First-principles data

When p-type carriers in chalcopyrite LiInTe₂ is calculated with r2SCAN + spin-orbit coupling, the Seebeck coefficient at 900 K (doping 1e+18 per cm³) is 657 μV/K, the Seebeck coefficient at 900 K (doping 1e+19 per cm³) is 460 μV/K, the Seebeck coefficient at 900 K (doping 1e+20 per cm³) is 268 μV/K and the Seebeck coefficient at 900 K (doping 1e+21 per cm³) is 108 μV/K.